## tetragonal Pt3RuLa2Ge4 [P-4m2, No. 115]
r2SCAN results
magnitude of e²qQ/h at the Ru site: 46.7 MHz
highest nuclear quadrupole resonance frequency of ruthenium: 14.0 MHz

## Bi2Te2Se/platinum dioxide heterobilayer
HSE06 with a spin-orbit shift results
computed band gap of the bottom layer: 3.463 eV
computed band gap of the top layer: 0.506 eV

## orthorhombic IrFeLa2Si4 [Amm2, No. 38], iridium-193 Mössbauer spectra
r2SCAN results
Ir Mössbauer ΔE_Q: 0.31 mm/s
iridium electric field gradient (V_zz): 1.84 ×10²¹ V/m²
EFG asymmetry (Ir): 0.71

## monoclinic AuCu2Pd2 [C2/m, No. 12]
r2SCAN results
EFG asymmetry (Pd): 0.41

## tetragonal Co2FeTi [P4/mmm, No. 123]
r2SCAN + spin-orbit coupling results
orbital moment per Ti atom (M ∥ c): -0.013 Bohr magnetons
orbital moment per Fe atom (M ∥ c): 0.050 Bohr magnetons
titanium orbital moment m_orb for S ∥ a: -0.016 Bohr magnetons
iron orbital moment m_orb for S ∥ a: 0.051 Bohr magnetons

## tetragonal Al2Ir2La [P4/nmm, No. 129]
r2SCAN results
lanthanum electric field gradient (V_zz): 0.11 ×10²¹ V/m²
magnitude of e²qQ/h at the La site: 0.562 MHz
highest nuclear quadrupole resonance frequency of lanthanum: 0.120 MHz

## tetragonal yttrium disilicide (001) grown on lanthanum stannate (100)
r2SCAN+rVV10 results
remark: this method failed a lab check: work of separation
interface separation energy: 1.60 J/m2

## monoclinic VTiSe4 [P2/m, No. 10]
r2SCAN + spin-orbit coupling results
magnetocrystalline anisotropy K: 0.24 MJ/m³
E_MCA: 0.19 meV per magnetic atom